1. ZrSi7C8 (P3m1): PET-OMAD-S (machine-learned potential) formation energy -0.16 eV per atom
2. B4Ge (R-3m): MACE-MPA-0 (machine-learned potential) formation energy 0.29 eV per atom
3. SnCdSTe (Pmn2_1): SCAN (remark: doubtful: it includes the strain energy of another functional's geometry) formation energy -0.31 eV per atom
4. gold aluminum bromide (AuAlBr4) (R-3m): PBE+D3 formation energy -0.51 eV per atom
5. LiLaZn4Ge4 (P4mm): optB88-vdW formation energy -0.24 eV per atom
6. PdCuCoSn (Pmm2): DFT-PBEsol formation energy -0.08 eV per atom
7. SrCaNCl (R3m): PET-OMAD-S (machine-learned potential) formation energy -1.60 eV per atom
8. ScInO3 (R3c): r2SCAN+rVV10 (remark: doubtful: it includes the strain energy of another functional's geometry) formation energy -2.90 eV per atom
9. rhodium platinum oxide (RhPtO4) (Cmmm): DFT (LDA) (remark: doubtful: it includes the strain energy of another functional's geometry) formation energy -1.07 eV per atom
10. Ga4N2PAs (I-42m): DFT-r2SCAN formation energy -0.28 eV per atom
11. GaB5N4P2 (Amm2): PET-MAD-S 1.6+D3(BJ) (machine-learned potential) formation energy -0.37 eV per atom
12. TaSi4C5 (P3m1): r2SCAN+rVV10 (remark: doubtful: it includes the strain energy of another functional's geometry) formation energy -0.18 eV per atom